Simulation summary

r²SCAN run on hexagonal TiTaSnC (P63mc, No. 186) finished: mass density = 9.87 g/cm³, energy relative to the most stable decomposition products = 50 meV atom⁻¹, E_coh per atom = 6.49 eV per atom, DOS at the Fermi level = 0.53 per eV per atom
r²SCAN run on orthorhombic TbDy2Pd (Pnma, No. 62) finished: mass density = 8.91 g/cm³, energy relative to the most stable decomposition products = -1 meV atom⁻¹, DOS at the Fermi level = 0.95 per eV per atom